Calculated properties

aqueous equilibrium [WO3(OH)]⁻ + C3H4O4 ⇌ [WO2(C3H2O4)(OH)(H2O)]⁻, ligand, in any protonation state: malonate; ωB97M-V/SMD//B3LYP-D4 with 12 explicit outer waters (remark: not checked against measurements, and ωB97M-V/SMD's mean absolute error on binding constants is 1.8 log units); decadic logarithm of Keq at 25 °C 7.1; standard molar Gibbs energy of reaction at 25 °C -40.4 kJ mol⁻¹
bare Mo(110), reaction NH3 → NH2* + H* (dissociative adsorption), 1.12 nm² cell; r²SCAN+rVV10 (remark: not checked against measurements); precursor-state adsorption energy before reaction (negative = bound) -1.22 eV; E_rxn (product vs. separated reactants) -2.04 eV; reaction energy at the most stable site found, from separated reactants to product -2.13 eV
otherwise H-covered Si(001)-2×1, calculated in a cell of four dimers, reaction Cl* + H* → HCl(g) (recombinative desorption) at neighbouring atoms of two dimers in one row (Si-Cl and Si-H), 1.18 nm² supercell; transition-state theory on r²SCAN+rVV10 (remark: this method missed its lab check on barriers; a lower path may exist; the saddle may be that of another motion); log10 of the rate constant in s⁻¹ at 400 °C -8.8; log10 of the rate constant in s⁻¹ at 600 °C -3.4; log10 of the rate constant in s⁻¹ at 800 °C 0.0; log10 of the rate constant in s⁻¹ at 1000 °C 2.3
melt-quenched amorphous InGaZnO4 (quench rate 270 K/ps), O atom (bonded to 2 Ga and 1 Zn; 3.99 Å from the defect) at interstitial H (charge +1; as a hydroxyl; nearest metals Ga at 2.3 Å, Ga at 2.5 Å, In at 3.2 Å, Ga at 3.4 Å and In at 3.5 Å); DFT (r2SCAN) (remark: not checked against measurements; a learned potential made the glass; includes a lasting rearrangement of the glass; without the cell's charged background, about 0.2 eV higher per unit of positive charge; with the core hole its sign may differ); O 1s binding energy shift in the initial-state approximation, relative to the O mean in the pristine film 0.72 eV; ΔEB(O 1s, initial state) with respect to the same site in the defect-free cell 0.25 eV
V_O defect in a stack of a-ZrO2 sandwiched between Pt(111) electrodes, 2.1 Å from the outermost atomic plane of the electrode at interface 2, coordinated by 1 Pt and 3 Zr, 9.9×10¹³ cm⁻²; LAK (remark: one site in one model; includes a wider rearrangement of the stack; run without spin; not checked against measurements); formation energy with the electron reservoir at the electrode Fermi level and O2 molecules as the atomic reservoir 2.41 eV; scavenging energy for moving this site's O to an interstitial site inside the electrode (negative = favourable) 3.31 eV; energy cost of taking O from this site to the nearer interface (negative = energy gain) 1.35 eV
parallel bilayer of Bi2Se3 on InSe sliding from AbbA BcAbC to AbbA CaBcA stacking, stacking sequence read from the bottom up, capital letters denote anions, lattice-matched by strain; HSE06-D3(BJ) on r²SCAN+rVV10 geometries (remark: not checked against measurements; rough at this method's coarser settings); change in the electrostatic potential discontinuity, top-side minus bottom-side vacuum -2.2 mV; switchable 2D polarization (half the absolute change in out-of-plane dipole moment per unit area) 0.010 pC/m
wurtzite Al0.67Sc0.33N with B on 8.33% of the cation sites, stress-free, one quasi-random Al28Sc16B4N48 cell; DFT (r2SCAN) (remark: not checked against measurements); unit-cell parameter a 3.247 angstrom; lattice constant c 4.942 angstrom
adsorbed layer of B atoms on W(110), supercell area of 1.14 nm²; optB88-vdW//rev-vdW-DF2; adlayer formation energy per adsorbate at 0.9/nm², with gaseous BH3 and H2 as reference states -1.05 eV; adlayer formation energy per adsorbate at 5.3/nm², with gaseous BH3 and H2 as reference states -1.39 eV; adlayer formation energy per adsorbate at 7.9/nm², with gaseous BH3 and H2 as reference states -1.39 eV; adlayer formation energy per adsorbate at 14.9/nm², with gaseous BH3 and H2 as reference states -1.31 eV; adlayer formation energy per adsorbate at 16.7/nm², with gaseous BH3 and H2 as reference states -1.28 eV; adlayer formation energy per adsorbate at 23.7/nm², with gaseous BH3 and H2 as reference states -1.26 eV
H2O/2OH defect from one additional water molecule in amorphous In-Ga-Zn-O (cation composition 1:1:2); HSE06 (relaxed in HSE06) (remark: a learned potential made the glass; not checked against measurements, and a related check on crystals missed); standard deviation over sites beside voids of the energy as two hydroxyls less that as the whole molecule 0.32 eV
bare Cu(111), one impact of a neutral 5 eV H atom, incident along the normal, on a line that passes 0.71 Å from Cu at the top and 1.90 Å from Cu at the top, slab at 0 K, depths below the host's highest atom, negative above it; r²SCAN molecular dynamics (remark: one trajectory, not a mean; leaves out the loss to the electrons, which may be larger); projectile–nearest-atom separation at 9.8 fs 1.29 angstrom; projectile–nearest-atom separation at 11.7 fs 1.29 angstrom; projectile–nearest-atom separation at 13.5 fs 1.43 angstrom; projectile–nearest-atom separation at 15.9 fs 1.04 angstrom; projectile–nearest-atom separation at 17.9 fs 1.53 angstrom; projectile–nearest-atom separation at 19.6 fs 2.12 angstrom
Rh [No. 225], Au replacing Rh at the coherent twin interface with (111) twin plane; DFT (r2SCAN) (remark: this method missed its lab check); change in fault energy per 1% of sites, estimated for a dilute random solid solution 1.7 mJ/m²
gaseous V(CF3)Cl3⁻, anion of: trichloro(trifluoromethyl)vanadium; ωB97M-V//ωB97X-D3(BJ); ground state multiplicity M 3
reaction AlCpCl2* → AlCl2* + (Cp)* on Al-terminated γ-TiAl(110); rev-vdW-DF2; TS Al···C distance (bond cleavage) 2.55 angstrom; imaginary frequency of the transition state (magnitude, rigid slab) 19 cm^-1; total net Bader charge of the adsorbed species in the TS geometry -1.41 e; E_ZPE(TS) − E_ZPE(IS) -0.03 eV
otherwise clean GaN(10-10), strained by −3.0% in its plane, reaction CH3* + H* → CH4(g) (recombinative desorption) at two bonded surface atoms (Ga-CH3 and N-H), 1.24 nm² cell; transition-state theory on RPBE//r²SCAN+rVV10 (remark: r2SCAN+rVV10 missed its lab check on barriers); log10 of the rate constant in s⁻¹ at 700 °C 1.3; log10 of the rate constant in s⁻¹ at 900 °C 3.3; log10 of the rate constant in s⁻¹ at 1100 °C 4.8
polar o-HfO2 with 6.25% of the cations replaced by Sr and 3.12% of the O sites left vacant as compensation, (001) thin film under -2% epitaxial strain, equal biaxial, one Hf30Sr2O62 SQS supercell, single-domain, Cartesian 1 along the longest lattice vector of the polar cell, 3 along +P with fluorite as the zero of polarization; DFT (LDA) (remark: not checked against measurements); elastic tensor component C44 94 GPa; elastic tensor component C55 93 GPa; elastic tensor component C66 126 GPa
Pd2Al3 [No. 164], D513 structure; DFT (r2SCAN); Bader charge of Al (on the site beside 5 Pd and 6 Al) 1.74 e; Bader charge of Pd (on the site beside 8 Al and 3 Pd) -2.62 e; Bader charge of Al (on the site beside 6 Pd and 6 Al) 1.77 e